{"formula": "triclinic Cs4TlI3Cl2", "sg": "P1, no. 1", "xc": "r2SCAN+SOC", "excess enthalpy over a mechanical mixture of I4 Cs4TlCl5 and I4 Cs4TlI5 [meV/atom]": 14.20}
{"formula": "hexagonal Sc2SbBi", "sg": "P63/mmc, no. 194", "case": "+0.5% biaxial strain parallel to (0001)", "xc": "r²SCAN", "lattice parameter along the a axis [Å]": 4.231, "cell length c [Å]": 13.76, "ρ_calc [g/cc]": 6.550, "mean nearest-neighbour distance [Å]": 2.967, "shortest center-to-vertex distance in the Sb coordination polyhedron [Å]": 2.945, "longest center-to-vertex distance in the Sb coordination polyhedron [Å]": 2.945}
{"formula": "Sr2Au", "sg": "Pnnm", "xc": "PBEsol", "cell volume per atom [Å³ per atom]": 39.8}
{"formula": "tetragonal AgCuCdGeS4", "sg": "I-4, no. 82", "xc": "r²SCAN", "hole conductivity effective mass (directional harmonic mean) [m0]": 0.372}
{"formula": "InAl5N6", "sg": "P3m1", "xc": "HSE06", "E_form [eV per atom]": -1.22}
{"formula": "Na2AuCuSe2", "sg": "C2/m", "xc": "LDA", "remark": "doubtful: the gap is so narrow that the bands may be inverted", "effective mass of electrons [m0]": 0.26}
{"formula": "tetragonal K4GaI5", "sg": "I4, no. 79", "xc": "PET-MAD-S 1.6 (machine-learned potential)", "cell volume per atom [Å³ per atom]": 43.2}
{"formula": "CdIn2SiAs3P", "sg": "Cm", "xc": "r²SCAN", "effective mass of electrons [m0]": 0.06}
{"formula": "cubic Zr4N", "sg": "Pm-3m, no. 221", "xc": "PBEsol", "remark": "without LO-TO splitting", "highest phonon wavenumber at q = 0 (without LO–TO splitting) [cm⁻¹]": 494}
{"formula": "hexagonal RbCdCl3", "sg": "P63/mmc, no. 194", "xc": "r²SCAN", "remark": "doubtful", "hole conductivity effective mass (directional harmonic mean) [m0]": 1.236}
{"formula": "cubic CsTaO3", "xc": "HSE06", "cell volume per atom [Å³ per atom]": 13.8}
{"formula": "Mg4Zn4Se3S5", "sg": "P1", "xc": "r²SCAN", "ρ_calc [g/cc]": 3.512, "mean nearest-neighbour distance [Å]": 2.387, "lattice parameter along the a axis [Å]": 6.462, "b lattice parameter [Å]": 6.931, "cell length c [Å]": 7.980, "average distance d_avg from S to the 4 nearest atoms [Å]": 2.398}
{"formula": "orthorhombic ordered In0.25Al0.75Sb", "sg": "Pmm2, no. 25", "case": "+0.8% uniaxial deformation along [100]", "xc": "PBEsol", "remark": "doubtful", "static dielectric constant": 14.7}
{"formula": "hexagonal InGaSSe", "sg": "P63mc, no. 186", "xc": "r2SCAN+D3(BJ)", "effective mass of electrons [m0]": 0.17}
{"formula": "CaCu2Si", "sg": "P63/mmc", "xc": "PBEsol", "lowest zone-center optical phonon frequency (negative if imaginary) [cm⁻¹]": 60.99, "e-ph resistivity at room temperature (I ∥ ab) [μΩ-cm]": 9.134, "ρc (phonon-limited, 300 K) [μΩ-cm]": 33.10, "EPC constant λ": 0.362, "electronic mean free path at room temperature [nm]": 11.12}
{"formula": "AlB4N5", "sg": "I-4m2", "case": "-1.5% biaxial strain in the (001) plane", "xc": "GFN1-xTB (tight binding)", "E_strain [meV/atom]": 6.380, "average in-plane stress (tensile positive) [GPa]": -10.10}
{"formula": "cubic Na3AgBr3I", "sg": "Pm-3m, no. 221", "xc": "PBEsol", "Poisson's ratio νH in the Hill approximation": 0.307, "isotropic aggregate VP [km/s]": 3.128, "transverse acoustic velocity vT in polycrystalline form [km/s]": 1.651, "elastic-constant Debye temperature TD [K]": 184.4}
{"formula": "monoclinic Cs2NaRhI4Br2", "sg": "C2/m, no. 12", "case": "at the lattice parameters of Rb2NaRhI4Br2", "xc": "r²SCAN", "lowest zone-center optical phonon frequency (negative if imaginary) [cm⁻¹]": 24.31, "one-third of the trace of the high-frequency dielectric tensor": 3.829, "orientationally averaged refractive index in the long-wavelength limit": 1.957}
{"formula": "tetragonal In2SnTe", "sg": "I-42d, no. 122", "xc": "TPSSh", "calculated min. direct gap [eV]": 0.221}
{"formula": "orthorhombic TiCoIrAl", "sg": "Pmmm, no. 47", "xc": "PBEsol", "bulk modulus K [GPa]": 214}
{"formula": "monoclinic Ga2B2N2SbAs", "sg": "Cm, no. 8", "xc": "r²SCAN", "lowest zone-center optical phonon frequency (negative if imaginary) [cm⁻¹]": 88.20}
{"formula": "tetragonal Si5C3Ge2", "sg": "I-4m2, no. 119", "case": "-1.6% biaxial strain parallel to (001)", "xc": "optB88-vdW", "density of states within about 0.2 eV of the Fermi energy [states/eV per atom]": 0.202}
{"formula": "trigonal Th2N2Se", "sg": "P-3m1, no. 164", "case": "+2% axial strain along [1-100] at fixed cross-section", "xc": "r²SCAN", "remark": "without LO-TO splitting", "highest phonon wavenumber at q = 0 (without LO–TO splitting) [cm⁻¹]": 494}
{"formula": "La2Au2SbP", "sg": "P3m1", "xc": "PBEsol", "cell volume per atom [Å³ per atom]": 24.0}